DFT results

* an O vacancy with added H and F near the interface of orthorhombic Hf0.5Zr0.5O2(100) on amorphous SiO2, 0.3 Å into the orthorhombic Hf0.5Zr0.5O2 from interface 1: HSE (remark: one site in one model; not checked against measurements) binding energy (positive if bound) relative to a free H atom and a free F atom (Fermi level at mid-gap of orthorhombic Hf0.5Zr0.5O2) 7.13 eV, binding energy (positive if bound) relative to a free H atom and a free F atom (Fermi level at the CBM of orthorhombic Hf0.5Zr0.5O2) 7.58 eV